A neutral Cu vacancy in Co4NiCu [R3] (24-atom cell) was studied in HSE06 (remark: doubtful: the cells may be in different spin or electronic states, so their differences needn't come from the stated change), where its average DOS within approximately ±0.4 eV of the Fermi level equals 0.252 states/eV per atom, its spin polarization around the Fermi energy equals -17.90 %, its net μ_spin per cell equals 34.99 μB and its largest local spin magnetic moment μ_spin equals 2.205 μB.

A neutral vacant Ni site in Ni₂SnSb [No. 187] (32-atom cell) was studied in PBEsol, where its average DOS within approximately ±0.4 eV of the Fermi level equals 0.496 states/eV per atom.

A Cd-on-Ga substitution (site 3 of 3) in Ca₂Zn₃Ga₄Si [No. 21] (1 in 12) was studied in HISS, where its average DOS within approximately ±0.4 eV of the Fermi level equals 0.193 states/eV per atom.

Within PBEsol, Ta2CN [P-3m1] is found to have an average DOS within approximately ±0.4 eV of the Fermi level of 0.439 states/eV per atom.

Within HSE06, a neutral vacant C site in Nb₄InGaC₂ [No. 187] (32-atom cell) is found to have an average DOS within approximately ±0.4 eV of the Fermi level of 0.368 states/eV per atom.

TaNb₃Sn₈ [No. 89] was studied in r2SCAN+rVV10, where its average DOS within approximately ±0.4 eV of the Fermi level equals 0.537 states/eV per atom and its energy of mixing ΔE_mix (reference states: TaSn₂ and NbSn₂, both in space group I4/mcm) equals -0.770 meV per atom.

A neutral Se self-interstitial in Hf₅S₃Se₅Te₂ [No. 156] (45-atom cell) was studied in HSE06+D3(BJ), where its average DOS within approximately ±0.4 eV of the Fermi level equals 0.191 states/eV per atom.

Within TM, U₃O₈ [No. 162] (remark: doubtful) is found to have an average DOS within approximately ±0.4 eV of the Fermi level of 0.814 states/eV per atom and a spin polarization around the Fermi energy of 68.64 %.

Within r2SCAN+rVV10, a neutral vacant Fe site in Ba₃LaFe₂O₉ [No. 164] (30-atom cell) is found to have an average DOS within approximately ±0.4 eV of the Fermi level of 0.229 states/eV per atom, a spin polarization around the Fermi energy of -83.39 %, a net μ_spin per cell of 12 μB and a largest local spin magnetic moment μ_spin of 2.503 μB.

A neutral vacant O site (5-fold site) in LaCuO₃ [No. 74] (40-atom cell) was studied in r2SCAN, where its average DOS within approximately ±0.4 eV of the Fermi level equals 0.235 states/eV per atom.

Within MS0, Sc3RhNi2SiGe2 [Amm2] is found to have an average DOS within approximately ±0.4 eV of the Fermi level of 0.478 states/eV per atom.

Within PBEsol, a neutral Sn antisite on the S site (next to 4 Hg and 2 Sn) in Sn₂HgS₃ [No. 139] (30-atom cell) is found to have an average DOS within approximately ±0.4 eV of the Fermi level of 0.251 states/eV per atom.

A neutral vacant Ca site (next to 2 Ag and 6 Ga) in Ca₆AgGa₅ [No. 65] (36-atom cell) was studied in r2SCAN, where its average DOS within approximately ±0.4 eV of the Fermi level equals 0.488 states/eV per atom.

Within PBEsol, a F-on-O substitution in KLaTa₂O₆ [No. 225] (16.7% F) is found to have an average DOS within approximately ±0.4 eV of the Fermi level of 0.333 states/eV per atom.

Within LDA, Sn5Ge3Te4 [Cm] is found to have an average DOS within approximately ±0.4 eV of the Fermi level of 0.269 states/eV per atom.

Within r2SCAN+SOC, a neutral B interstitial in BaZnIn3 [I4mm] (25-atom cell) is found to have an average DOS within approximately ±0.4 eV of the Fermi level of 0.311 states/eV per atom.

Within r2SCAN+D3(BJ), a neutral interstitial B atom in ScGe₃ [No. 63] (32-atom cell) is found to have an average DOS within approximately ±0.4 eV of the Fermi level of 0.268 states/eV per atom.

Within PBEsol, a neutral vacant Nb site in Nb₂Fe [No. 139] (27-atom cell) is found to have an average DOS within approximately ±0.4 eV of the Fermi level of 1.052 states/eV per atom, a net μ_spin per cell of 0.000 μB and a largest local spin magnetic moment μ_spin of 0.000 μB.

Within LDA, a neutral Sb vacancy in CsSnSb [C2/m] (36-atom cell) is found to have an average DOS within approximately ±0.4 eV of the Fermi level of 0.249 states/eV per atom.

Ni2InSn [Pmm2] was studied in MS1, where its average DOS within approximately ±0.4 eV of the Fermi level equals 0.487 states/eV per atom.

Within HSE06, a Ru-on-Fe substitution (site 3 of 5) in Fe₅Co₃Pt₈ [No. 6] (1 in 10) is found to have an average DOS within approximately ±0.4 eV of the Fermi level of 0.307 states/eV per atom, a spin polarization around the Fermi energy of -24.02 %, a net μ_spin per cell of 52.33 μB and a largest local spin magnetic moment μ_spin of 3.654 μB.

Within PBEsol, a La-on-Y substitution in Ca₄Y₃ScTe₈ [No. 166] (1 in 6) is found to have an average DOS within approximately ±0.4 eV of the Fermi level of 0.474 states/eV per atom.

Within HSE06, a neutral vacant Ba site (4-fold site) in Ba₃AuGa [No. 69] (30-atom cell) is found to have an average DOS within approximately ±0.4 eV of the Fermi level of 0.686 states/eV per atom.

Within mBEEF, a neutral La vacancy in LaRh2GaGe [I4mm] (25-atom cell) is found to have an average DOS within approximately ±0.4 eV of the Fermi level of 0.443 states/eV per atom.

Within HSE06, a Cl-on-O substitution in Zr₃O [No. 167] (1 in 8) is found to have an average DOS within approximately ±0.4 eV of the Fermi level of 0.398 states/eV per atom.

Within r2SCAN, a neutral Ag antisite on the Mg site in Mg₂Sc₂Ag₃Zn [No. 115] (32-atom cell) is found to have an average DOS within approximately ±0.4 eV of the Fermi level of 0.559 states/eV per atom.

A neutral Na vacancy in Na4TcO5 [I4] (30-atom cell) was studied in PBEsol, where its average DOS within approximately ±0.4 eV of the Fermi level equals 0.460 states/eV per atom.

Within AM05, Mg₃Y₃Rh₂Zn [No. 157] is found to have an average DOS within approximately ±0.4 eV of the Fermi level of 0.658 states/eV per atom.

Within r2SCAN, In substituting for Al in Mg2RhAl4Ge2 [C2/m] (1 in 16) is found to have an average DOS within approximately ±0.4 eV of the Fermi level of 0.198 states/eV per atom.

Within r2SCAN+SOC, CaPd2Sn [Pmmn] is found to have an average DOS within approximately ±0.4 eV of the Fermi level of 0.401 states/eV per atom.

Within r2SCAN+rVV10, TiTa2NbCo8 [Pmm2] is found to have an average DOS within approximately ±0.4 eV of the Fermi level of 1.075 states/eV per atom, a spin polarization around the Fermi energy of 1.08 % and a largest local spin magnetic moment μ_spin of 1.560 μB.

Within r2SCAN, a Pt-on-Ni substitution in BaNiSnGe₂ [No. 107] (1 in 5) is found to have an average DOS within approximately ±0.4 eV of the Fermi level of 0.375 states/eV per atom.